Task: estimate the DFT-PBEsol result for the band of the symmetric Si-H stretch of SiH3 bonded to Ge (one mode per cell) at the reacting site after the step SiH4(g) → SiH3* + H* (at the two atoms of one dimer (bare Ge and bare Ge)) on otherwise H-covered Si(001)-2×1 (2.4 nm² cell) (remark: not checked against measurements; the product may have lower forms).
Answer: per-cell infrared absorption intensity for light polarized normal to the surface 19 km/mol

Q: What does DFT-PBEsol give for the band of the Si-O stretch of OH bonded to Si (mixed with the bend of OH bonded to Si; motion of the slab's own bonds; one mode per cell) at the reacting site after the step O-H* + SiH2I2 → O-SiH2I* + HI on amorphous SiO2 with 4.1 OH per nm² (1.5 nm² cell) (remark: not checked against measurements; one small patch, and a learned potential made the glass; the product may have lower forms; rough, from few k-points)?
A: The I_IR per cell (in-plane, x + y) is 300 km/mol.

Task: estimate the DFT-PBEsol result for the band of the antisymmetric N-H stretch of weakly hydrogen-bonded NH2 bonded to Si (9 modes per cell) on β-Si3N4(0001) with 6.0 NH2 and 6.0 NH per nm² (1.5 nm² cell) (remark: not checked against measurements).
Answer: per-cell infrared absorption intensity for light polarized normal to the surface 70 km/mol